DFT results

crystal & symmetry & functional & result \\
\hline
monoclinic TiMn$_{2}$F$_{8}$ & C2/m, No. 12 & r2SCAN with spin–orbit coupling & anisotropy constant K 0.13 MJ/m³; E$_{MAE}$ 0.054 meV per magnetic atom \\
triclinic C$_{8}$H$_{10}$KNO$_{6}$S & P-1, No. 2 & r2SCAN+rVV10 & shortest O–S bond length 1.45 Å; shortest K–O bond length 2.68 Å \\
tetragonal Ag$_{2}$BaO$_{2}$ & I4$_{1}$/amd, No. 141 & r²SCAN & bulk elastic modulus 66 GPa \\
tetragonal Y$_{2}$MnPt$_{7}$P$_{3}$ & I$\bar{4}$m2, tetragonal & r²SCAN & avg. Bader vol. (Y) 14.1 Å3; avg. Bader vol. (Mn) 10.4 Å3; avg. Bader vol. (Pt) 19.7 Å3; avg. Bader vol. (P) 14.1 Å3 \\
triclinic Ba$_{2}$As$_{6}$O$_{11}$ & P-1, No. 2 & r²SCAN & effective mass of electrons 3.60 m_0 \\
orthorhombic ScTl$_{2}$Cl$_{5}$ & Cmcm, No. 63 & r2SCAN+rVV10 & volume 33 Å³ per atom \\
orthorhombic AlTlSiO$_{4}$ & Pnma, No. 62 & r²SCAN & bulk elastic modulus 63 GPa \\
tetragonal ZnPt$_{5}$Rh$_{4}$ & P4/mmm, No. 123 & r²SCAN & Rh 4d orbital occupancy per atom 8.2; Rh 4d-band center vs. E$_{F}$ (occupied states) -2.82 eV; Pt 5d orbital occupancy per atom 8.9; Pt 5d-band center vs. E$_{F}$ (occupied states) -3.71 eV; Zn 3d orbital occupancy per atom 10; Zn 3d-band center vs. E$_{F}$ (occupied states) -7.38 eV \\
rhombohedral Al$_{7}$Ag$_{2}$Mg$_{3}$ & R-3m, No. 166 & r²SCAN & reflectivity for light of wavelength 450 nm 80 %; reflectivity for light of wavelength 550 nm 79 %; reflectivity for light of wavelength 633 nm 77 %; reflectivity for light of wavelength 650 nm 77 % \\
tetragonal VLiN$_{2}$ & I-42d, No. 122 & r²SCAN & electron effective mass in the ab plane 0.70 m_0; effective electron mass in the c direction 0.61 m_0 \\
monoclinic V$_{2}$MgSe$_{4}$ & C2/m, No. 12 & r²SCAN & effective mass of conduction electrons along a direction inclined 10° to the reciprocal lattice vector a* 1.6 m_0; electron effective mass at 10° from the c axis 3.3 m_0; effective mass of electrons along the crystallographic b axis 3.3 m_0 \\
hexagonal PtLi$_{2}$ & P6/mmm, No. 191 & r²SCAN & avg. Bader vol. (Li) 3.3 Å3; avg. Bader vol. (Pt) 33.3 Å3 \\
monoclinic KCu$_{2}$(SO$_{4}$)$_{2}$(OH)·H$_{2}$O & Cm, No. 8 & r2SCAN shifted to the HSE06 gap & index of refraction at 589 nm for light polarized 24° from the c-axis 1.63; refractive index for 589 nm light polarised parallel to the b-axis 1.67; index of refraction at 589 nm along a principal axis tilted 52° from a 1.75 \\
orthorhombic Zn$_{3}$Rh$_{4}$Fe & Pmmm, No. 47 & r²SCAN & heat of formation -0.4 eV atom⁻¹ \\
KMgH3 & Pm-3m & r²SCAN & average K Bader charge 0.78 e; average Mg Bader charge 1.66 e; average H Bader charge -0.81 e \\
monoclinic VCaSi$_{2}$O$_{6}$ & C2/c, No. 15 & r2SCAN+U & main component V$_{zz}$ of the EFG tensor at Ca -3.92 ×10²¹ V/m²; quadrupole asymmetry parameter for calcium 0.93; Ca quadrupolar coupling magnitude 3.87 MHz; max. NQR freq. (Ca) 0.752 MHz; main component V$_{zz}$ of the EFG tensor at V 0.72 ×10²¹ V/m²; quadrupole asymmetry parameter for vanadium 0.54 \\